Within DFT (r2SCAN), ZnGaNO (space group Pca2<sub>1</sub>, #29) is found to have a formation energy per atom of -1.1 eV per atom.

TaW<sub>2</sub>N<sub>3</sub> (space group P4/mmm, #123) was studied in DFT (r2SCAN), where its lowest zone-center optical phonon frequency (negative if imaginary) equals 114.2 1/cm.

Within DFT-PBEsol, CaAu2Si2 (space group I4/mmm) is found to have a density of states within about 0.2 eV of the Fermi energy of 0.276 states/eV per atom.

Mo<sub>2</sub>AsP (space group Imm2, #44) was studied in BLYP, where its V/N equals 16 Å^3/atom.

Within r2SCAN+D3(BJ)-ATM, Cs<sub>2</sub>GeF<sub>2</sub>Cl<sub>4</sub> (space group I4/mmm, #139) (remark: doubtful: it includes the strain energy of another functional's geometry) is found to have a formation energy per atom of -2.1 eV per atom.

BaTiS<sub>3</sub> (space group R-3c, #167) (on the lattice of BaHfS3) was studied in hybrid DFT (HSE06), where its theoretical smallest valence-to-conduction band gap at the same k-point equals 0.840 eV. Experimentally, unstrained BaTiS3 (hexagonal, P63cm) has a band gap of 0.3 eV (approximate value).

Within DFT-PBEsol, NbNiGa (space group F-43m, #216) is found to have a highest Γ-point phonon frequency of the simulation cell of 272.6 1/cm.

Within DFT-PBEsol, AlBAs2 (space group P-4m2) (on the lattice of AlBP2) is found to have a mean distance to the closest neighbouring atom of 2.112 Å and a mean bond length between the As site and its 2 nearest neighbours of 2.049 Å.

MgHgO<sub>2</sub> (space group C2/c, #15) was studied in DFT-PBEsol, where its θ<sub>D</sub> from elastic constants equals 316.3 K.

KO (space group P4<sub>2</sub>/mnm, #136) was studied in DD-RSH-CAM, where its theoretical smallest valence-to-conduction band gap at the same k-point equals 5.826 eV and its median energy of optical transitions equals 14.30 eV.

Within DFT (r2SCAN), Ir<sub>2</sub>InSn (space group P4/mmm, #123) is found to have a ρ<sub>ab</sub> (phonon-limited, 300 K) of 14.04 μΩ cm, a c-axis electron-phonon resistivity at 300 K of 7.369 μΩ cm, an e-ph coupling constant of 0.418 and a mean free path of electrons at 300 K of 12.96 nm.

Within r2SCAN+SOC, Ca<sub>2</sub>LaAlN (space group P4/mmm, #123) is found to have a V/N of 24 Å^3/atom.